DFT results

transition-state theory on r2SCAN+rVV10 (no better than guessing on published processes) run on bare W(110) versus amorphous SiO2 with 4.1 OH per nm², initial uptake of dicarbonyl(cyclopentadienyl)(ethyl)ruthenium with no inhibitor, precursor at 10 Pa (remark: this method missed its lab check on sticking probabilities; first steps on ideal surfaces, not a film's selectivity; one patch of a glass that a learned potential made; the slab has a lower form; this approach missed its lab check on selectivity; uptake on SiO2 is rough; uptake on W(110) may be too high) finished: log10 of the uptake rate on W(110) over that on SiO2 (150 °C) = 6.3, log10 of the uptake rate on W(110) over that on SiO2 (250 °C) = 6.1, log10 of the uptake rate on W(110) over that on SiO2 (350 °C) = 5.9